First-principles data

yttrium silver indium germanide (Y3AgIn3Ge2) in No. 189 / r²SCAN / wavelength at the reflectance minimum: 650 nm / dip reflectivity R_dip: 52 %
titanium nickel tin antimonide (Ti10NiSnSb4) in No. 97 / r²SCAN / wavelength at the reflectance minimum: 520 nm / dip reflectivity R_dip: 42 %